Calculated properties

formula	space group	method	result
KCa2LaFe2O6(TeO3)	P21	r²SCAN	calculated minimum direct band gap 1.55 eV
orthorhombic CsSbH₂	Amm2	HSE06	calculated minimum direct band gap 1.91 eV; calculated Eg^SOC 1.42 eV
GdSn2TaV8O28	Pc	HSE06	calculated minimum direct band gap 4.11 eV
tetragonal RbPb₂I₄Br	I4/mcm	HSE06	calculated minimum direct band gap 3.15 eV; calculated Eg^SOC 2.47 eV
rhombohedral SrZrB₂S₆	R3̄	HSE06	calculated minimum direct band gap 2.63 eV; calculated Eg^SOC 2.55 eV
rhombohedral strontium nitride bromide (Sr₂NBr)	R3̄m	HSE06	calculated minimum direct band gap 2.94 eV; calculated Eg^SOC 2.87 eV
orthorhombic Ce₂ZrO₆	Ccce	HSE06	calculated minimum direct band gap 3.69 eV
orthorhombic AcPS	Pnma	HSE06	calculated minimum direct band gap 1.27 eV; calculated Eg^SOC 0.88 eV